When HfS2 in space group P-3m1 doped to 6.2×10²⁰ cm⁻³ with V on the Hf sublattice (4.17% of sites) (bulk layered structure, periodically repeated neutral impurities, r2SCAN+rVV10 lattice of the pure host, spin-orbit coupling not included) is calculated with TASK on r2SCAN+rVV10 geometries (remark: not checked against measurements), the mean energy of the 2nd-lowest spin-minority V d-like level in the CB above the VB edge is 3.40 eV, the onset of the second-lowest minority-spin V-d level in the conduction band above E_VBM is 3.25 eV, the E_top of the second-lowest minority-spin V-d resonance in the conduction band, relative to the valence-band maximum is 3.84 eV, the electron occupancy of the next-to-lowest minority-spin V d level lying in the conduction band is 0.0 % and the fraction on V of the second-lowest minority-spin V d level in the conduction band is 44 %.